According to PET-OMat-S (machine-learned potential), TiW3Co8 (space group P3m1) has a volume per atom of 12.1 Å3/atom.

According to MS1, ScMnAu2 (space group P4/mmm) (remark: not the ground state) has a volume per atom of 17.8 Å3/atom.

At the PET-OMat-S (machine-learned potential) level, HgSnBi2 (space group P4/mmm) shows a volume per atom of 30.4 Å3/atom.

At the DFT (r2SCAN) level, B2NP (space group I-42d) shows a volume per atom of 8.6 Å3/atom.

At the r²SCAN+D3(BJ) level, Hf2NbS3Te3 (space group P3m1) ((0001) in-plane biaxial strain of -3%) shows a volume per atom of 23.8 Å3/atom.

At the DFT (PBEsol) level, As2In5N2Sb (space group R3m) (uniaxial strain ∥ [0001]: +1%) shows a volume per atom of 23.8 Å3/atom.

At the hybrid DFT (HSE06) level, Hf2N5NbTi2 (space group R-3m) shows a volume per atom of 10.5 Å3/atom.

At the PET-OMat-S (machine-learned potential) level, AlCo7FeTa3 (space group P3m1) shows a volume per atom of 12.5 Å3/atom.